DFT results

SrCaMg2Ag4 (Pmm2), +2.4% (010) biaxial strain, out-of-plane dimension fixed by HSE06 => density of states within about 0.2 eV of the Fermi level 0.408 states/eV per atom
TiSnPtTe6 (Cm), biaxially strained by -3.6% in the (010) plane by HSE06 => density of states within about 0.2 eV of the Fermi level 0.079 states/eV per atom
Nb8Re (I4/mmm) by HSE06 => density of states within about 0.2 eV of the Fermi level 0.932 states/eV per atom
PdPt4 (C2/m) by r2SCAN => density of states within about 0.2 eV of the Fermi level 1.795 states/eV per atom
In2B2As3Sb (Fmm2), at 2 GPa by OFR2 => density of states within about 0.2 eV of the Fermi level 0.054 states/eV per atom
Lu2MnIr4As3 (P-4m2), fixed La2MnIr4As3 cell by MGGAC => density of states within about 0.2 eV of the Fermi level 0.439 states/eV per atom, spin polarisation near the Fermi level -35.20 %, largest spin moment on one atom 3.632 μB
CrFe2S4 (Cm) by BEEF-vdW (remark: doubtful: the cells may be in different spin or electronic states, so their differences needn't come from the stated change) => density of states within about 0.2 eV of the Fermi level 0.971 states/eV per atom
NbSn2S6 (C2/m) by SOGGA => density of states within about 0.2 eV of the Fermi level 0.218 states/eV per atom
Y2Co2CIn2 (C2/m) by r2SCAN => density of states within about 0.2 eV of the Fermi level 0.572 states/eV per atom
Ag8Pd (P-3m1) by PBEsol => density of states within about 0.2 eV of the Fermi level 0.294 states/eV per atom
In5P2Sb3 (Immm) by optB88-vdW => density of states within about 0.2 eV of the Fermi level 0.564 states/eV per atom
Ba2TiSTe2Se (Immm) by HSE06 => density of states within about 0.2 eV of the Fermi level 0.023 states/eV per atom
Pd2CuGa (P4/mmm), +1.6% biaxial strain in the (001) plane by MGGAC => density of states within about 0.2 eV of the Fermi level 0.204 states/eV per atom, mean Fermi velocity 6.452 10⁵ m/s
Co2Fe5Pd (Imm2) by PBEsol => density of states within about 0.2 eV of the Fermi level 1.323 states/eV per atom, spin polarisation near the Fermi level -52.43 %, largest spin moment on one atom 2.760 μB
NiCo3Al4 (P4/mmm) by vdW-DF3-opt1 => density of states within about 0.2 eV of the Fermi level 0.538 states/eV per atom
Ga2B2N3As (P3m1), pressure: 6 GPa by LDA (remark: doubtful: it relaxed to a cell whose proportions differ from the given one's by over 8%) => density of states within about 0.2 eV of the Fermi level 0.223 states/eV per atom